Calculated properties

Crystal	Space group	System	Functional	Remark	Result
monoclinic ZrO2	P21/c	N on O's site next to Sc on Zr's site	DFT (r2SCAN)	-	E_b (N(O)^{2+} + Sc(Zr)^{-} ⇌ (N(O)–Sc(Zr))^{+}, positive = bound) 0.71 eV; E_b (N(O)^{-} + Sc(Zr)^{-} ⇌ (N(O)–Sc(Zr))^{2-}, positive = bound) -0.31 eV
α-quartz SiO2	#154	Zr(Si)-Mg(Si) pair	PBE0	Mg_Si–Zr_Si(0) has rearranged away from the named sites; the host may rearrange around Mg_Si–Zr_Si(0); the host may rearrange around Mg_Si(0)	E_b (Mg(Si)^{0} + Zr(Si)^{0} ⇌ (Mg(Si)–Zr(Si))^{0}, positive = bound) 2.07 eV
m-HfO2	-	Sn(Hf)-C(O) pair	PBE0	the host may rearrange around C_O–Sn_Hf(+6); C_O–Sn_Hf(+6) may not be converged; the host may rearrange around C_O(+6); C_O(+6) may not be converged	E_b (C(O)^{6+} + Sn(Hf)^{0} ⇌ (C(O)–Sn(Hf))^{6+}, positive = bound) -0.46 eV
4H-SiC	-	Si(C)-Cl(C) pair	DFT (r2SCAN)	-	E_b (Cl(C)^{3+} + Si(C)^{0} ⇌ (Cl(C)–Si(C))^{3+}, positive = bound) 0.05 eV; E_b (Cl(C)^{2+} + Si(C)^{0} ⇌ (Cl(C)–Si(C))^{2+}, positive = bound) 0.02 eV; E_b (Cl(C)^{+} + Si(C)^{0} ⇌ (Cl(C)–Si(C))^{+}, positive = bound) -0.03 eV; E_b (Cl(C)^{0} + Si(C)^{0} ⇌ (Cl(C)–Si(C))^{0}, positive = bound) -0.07 eV; E_b (Cl(C)^{-} + Si(C)^{0} ⇌ (Cl(C)–Si(C))^{-}, positive = bound) -0.05 eV